First-principles data

HISS predicts that the (In(Hf)–H(i)) defect complex in baddeleyite-type hafnium dioxide (total spin moment of 1 μB in the -1 charge state and 0 μB in the -2 charge state, with a metastable structure in the -2 charge state) (remark: one charge is never the lowest (negative U); a lower electronic state was found; the pair isn't bound at some charges; the host also self-traps holes; such values missed their lab check) has a vertical emission energy if radiative (hole capture at charge -2) of 5.65 eV. HISS predicts that the (Ca(Ga)–V(Ga)) defect complex in β-gallia (Ga sites: CN = 4 to O, d_avg = 1.84 Å, and CN = 6 to O, d_avg = 2.00 Å, M = 0 μB (q = -2), 1 μB (q = -3), metastable at q = -2) (remark: one charge is never the lowest (negative U); may be a broken-symmetry spin state; the pair isn't bound at some charges; an unsure charge correction; such values missed their lab check) has a vertical emission energy if radiative (electron capture at charge -2) of 1.57 eV and a vertical photoionization energy (electron release from charge -3) of 4.52 eV. HSE06 gives the (N(Si)–Se(Si)) defect complex in diamond cubic silicon (N↑ − N↓ equivalent to 0 μB at q = +1 and 1 μB at q = 0) (remark: depends on the cell's size; such energies were too low in their lab check) a vertical emission energy if radiative (electron capture at charge +1) of 0.06 eV, a vertical photoionization energy (electron release from charge 0) of 0.09 eV, a vertical emission energy if radiative (hole capture at charge 0) of 1.05 eV and a vertical photoionization energy (hole release from charge +1) of 1.08 eV. DD-r2SCAN gives the (Mg(Ga)–V(Ga)) defect complex in wurtzite gallium(III) nitride (total spin moment of 0 μB in the 0 charge state and 1 μB in the -1 charge state, with a metastable structure in the -1 charge state) (remark: a lower electronic state was found; such values missed their lab check) a vertical emission energy if radiative (electron capture at charge 0) of 0.62 eV, a vertical photoionization energy (electron release from charge -1) of 2.73 eV, a vertical emission energy if radiative (hole capture at charge -1) of 0.96 eV and a vertical photoionization energy (hole release from charge 0) of 3.07 eV. HSE06 gives the Pd(Al) defect in wurtzite aluminum nitride (N↑ − N↓ equivalent to 2 μB at q = -1 and 1 μB at q = -2) (remark: such energies were too low in their lab check) a vertical emission energy if radiative (electron capture at charge -1) of 1.46 eV, a vertical photoionization energy (electron release from charge -2) of 2.75 eV, a vertical emission energy if radiative (hole capture at charge -2) of 2.85 eV and a vertical photoionization energy (hole release from charge -1) of 4.13 eV. DD-r2SCAN gives C on O's site in monoclinic ZrO2 [P21/c] (on the O site with 3 Zr neighbours at a mean 2.09 Å, net spin 0 μB at charge +4 and 1 μB at charge +3) (remark: it has rearranged away from the named sites; the host also self-traps holes; such values missed their lab check) a vertical emission energy if radiative (hole capture at charge +3) of 1.55 eV and a vertical photoionization energy (hole release from charge +4) of 4.16 eV.